Simulation summary

compound & symmetry & case & theory & remark & substitution energy [eV] \\
\hline
ordered Cs$_{0.5}$Rb$_{0.5}$InTe$_2$ & C2, #5 & substitutional phosphorus impurity at the tellurium site (P$_\text{Te}$) (site 2 of 2), substitution level 1/16 & MACE-MPA-0 (machine-learned potential) & - & 1.37 \\
Ta$_3$Nb$_2$VC$_3$ & P3m1, #156 & substitutional titanium impurity at the niobium site (Ti$_\text{Nb}$) (site 1 of 2), substitution level 1/8 & DFT-PBE & doubtful: it includes the strain energy of another functional's geometry & -0.26 \\